Simulation summary

r²SCAN run on Zr4BiSbAs2 (space group P-6m2) finished: shear modulus μ = 61.5 GPa, Young modulus = 156 GPa, Poisson's coefficient ν = 0.26, crystallographic density Dx = 7.71 g/cm^3, bulk modulus (K) = 109 GPa, Ranganathan–Ostoja-Starzewski anisotropy index = 0.94
r²SCAN run on tetragonal TiAl8 (space group I4/mmm) finished: shear modulus μ = 22.7 GPa, Young modulus = 63.2 GPa, Poisson's coefficient ν = 0.39, crystallographic density Dx = 3.05 g/cm^3, bulk modulus (K) = 97.0 GPa, Ranganathan–Ostoja-Starzewski anisotropy index = 0.87
r²SCAN run on tetragonal V5FeRu2 (space group I4/mmm) finished: shear modulus μ = 94.6 GPa, Young modulus = 244 GPa, Poisson's coefficient ν = 0.29, crystallographic density Dx = 8.20 g/cm^3, bulk modulus (K) = 193 GPa, Ranganathan–Ostoja-Starzewski anisotropy index = 0.18
r²SCAN run on PrAlSi2 (space group P-3m1) finished: shear modulus μ = 41.3 GPa, Young modulus = 106 GPa, Poisson's coefficient ν = 0.28, crystallographic density Dx = 4.39 g/cm^3, bulk modulus (K) = 80.7 GPa, Ranganathan–Ostoja-Starzewski anisotropy index = 0.66
r²SCAN run on trigonal V10Si6B (space group P-31m) finished: shear modulus μ = 147 GPa, Young modulus = 358 GPa, Poisson's coefficient ν = 0.22, crystallographic density Dx = 5.42 g/cm^3, bulk modulus (K) = 213 GPa, Ranganathan–Ostoja-Starzewski anisotropy index = 0.10
r²SCAN run on La2Ir4AuGe3 (space group P-4m2) finished: shear modulus μ = 42.0 GPa, Young modulus = 116 GPa, Poisson's coefficient ν = 0.38, crystallographic density Dx = 12.7 g/cm^3, bulk modulus (K) = 160 GPa, Ranganathan–Ostoja-Starzewski anisotropy index = 0.10
r²SCAN run on tetragonal BaMg8Zn4 (space group I4/mmm) finished: shear modulus μ = 30.1 GPa, Young modulus = 73.5 GPa, Poisson's coefficient ν = 0.22, crystallographic density Dx = 3.55 g/cm^3, bulk modulus (K) = 43.8 GPa, Ranganathan–Ostoja-Starzewski anisotropy index = 0.32
r²SCAN run on cubic Mg3ZnO4 (space group Pm-3m) finished: shear modulus μ = 119 GPa, Young modulus = 290 GPa, Poisson's coefficient ν = 0.22, crystallographic density Dx = 4.46 g/cm^3, bulk modulus (K) = 173 GPa, Ranganathan–Ostoja-Starzewski anisotropy index = 0.19
r²SCAN run on RhTi4S8 (space group C2/m) finished: shear modulus μ = 49.5 GPa, Young modulus = 122 GPa, Poisson's coefficient ν = 0.24, crystallographic density Dx = 3.96 g/cm^3, bulk modulus (K) = 76.5 GPa, Ranganathan–Ostoja-Starzewski anisotropy index = 0.25
r²SCAN run on Y2AuGa (space group Amm2) finished: shear modulus μ = 39.1 GPa, Young modulus = 101 GPa, Poisson's coefficient ν = 0.29, crystallographic density Dx = 7.74 g/cm^3, bulk modulus (K) = 80.0 GPa, Ranganathan–Ostoja-Starzewski anisotropy index = 1.1
r²SCAN run on tetragonal Ca2La2Ru (space group P4/mmm) finished: shear modulus μ = 17.2 GPa, Young modulus = 44.5 GPa, Poisson's coefficient ν = 0.30, crystallographic density Dx = 4.27 g/cm^3, bulk modulus (K) = 35.5 GPa, Ranganathan–Ostoja-Starzewski anisotropy index = 0.39
r²SCAN run on h-WO3 (space group P6_3/mcm) finished: shear modulus μ = 76.9 GPa, Young modulus = 196 GPa, Poisson's coefficient ν = 0.27, crystallographic density Dx = 6.40 g/cm^3, bulk modulus (K) = 140 GPa, Ranganathan–Ostoja-Starzewski anisotropy index = 1.2 [experiment: WO3 (P21/c): density 7.16 g/cm³ (crystalline, approximate), bulk modulus 27 GPa]